Task: estimate the r²SCAN result for MoTiN2 (space group #194) (sheared by +2.25% between the [1-100] and [0001] axes).
Answer: ⟨dNN⟩ 2.137 Å, minimum first-shell distance around N 2.132 Å and longest N–X distance (X = first-shell neighbor) 2.194 Å